{"formula": "chalcopyrite cadmium silicon diphosphide", "case": "+0.5% uniaxial strain parallel to [100]", "xc": "PET-OMAD-S (machine-learned potential)", "remark": "without LO-TO splitting", "ω_max(Γ) [cm⁻¹]": 472}